Simulation summary

Crystal; Case; Functional; Remark; Imaginary wavenumber along the path with the sheet held still [cm-1]
one Ar atom on free-standing monolayer h-BN with a four-atom hole (one N and its three neighbours) whose 6 rim atoms are replaced by O; at the saddle point for passage through the sheet; r2SCAN+rVV10; within the noise; 90
individual Ar atom on a suspended, defect-free hexagonal bilayer SiO₂ membrane; at the saddle point for passage through the sheet; r2SCAN+rVV10; within the noise; 90
one HF molecule on free-standing monolayer h-BN with a six-atom hole (one ring) whose 6 rim atoms each carry one H; at the transition state for passing through; r2SCAN+rVV10; within the noise; 81
one Ar atom + pristine monolayer graphene (free-standing); at the saddle point for passage through the sheet; r2SCAN+rVV10; "bonds of the sheet break open; within the noise"; 89
one Kr atom + pristine monolayer graphene (free-standing); at the saddle point for passage through the sheet; r2SCAN+rVV10; "bonds of the sheet break open; within the noise"; 76